Calculated properties

Q: What does HSEsol give for the (11-20) face of chromium gallium nitride Cr2GaN (#160) (8.5 Å film)?
A: The calculated E_g is 0.0 eV.

Q: What does HSE06 give for the Nb-Cr compound Nb6Cr7 (#166)?
A: The calculated E_g is 0.0 eV.

Q: What does LDA give for ordered GeS0.5Te0.5 (#11)?
A: The calculated E_g is 0.4 eV.

Task: estimate the HSE06 result for YAgSSe (P21).
Answer: calculated E_g 2.0 eV

Q: What does HISS give for the Ta-Nb compound Ta2Nb7 (#12)?
A: The calculated E_g is 0.0 eV.

Q: What does r²SCAN give for K2HfH2F4 (#38)?
A: The calculated E_g is 4.1 eV.

Q: What does HSE06 give for the (10-10) surface of Ca6AuSb2 (P-62m) (7.1 Å film)?
A: The calculated E_g is 0.0 eV.

Task: estimate the HSE12s+SOC result for a two-dimensional crystal of niobium vanadium sulfide NbVS5 (#11) (1 layer).
Answer: calculated E_g 0.0 eV

Q: What does r2SCAN+D3(BJ) give for Nb2WS4Se2 (#8)?
A: The calculated E_g is 0.0 eV.

Q: What does HSE06 give for the (1 1 0) face of Ba4SbBr5 (#12) (4.7 Å film)?
A: The calculated E_g is 1.5 eV.

Q: What does PBEsol+DMFT give for Cr3Co5 (Cmmm)?
A: The calculated E_g is 0.0 eV.

Task: estimate the HSEsol result for the (1 1 0) face of B2 ScAu (19.0 Å film).
Answer: calculated E_g 0.0 eV
As measured, bulk ScAu (CsCl type, Pm-3m) has a band gap of 0 eV (a metal, no gap).

Task: estimate the HSEsol+SOC result for the (1 0 0) face of iridium gallium oxide IrGa2O6 (#58) (9.0 Å film).
Answer: calculated E_g 0.0 eV

Task: estimate the r²SCAN result for Zr2ZnSi (Amm2).
Answer: calculated E_g 0.0 eV

Q: What does r²SCAN give for the (1 1 0) face of Ti-W-Co compound Ti4WCo3 (#123) (6.4 Å film)?
A: The calculated E_g is 0.0 eV.

Task: estimate the HSE06 result for the (1 1 0) face of Hf-Rh-Au compound Hf2RhAu3 (#99) (9.8 Å film).
Answer: calculated E_g 0.0 eV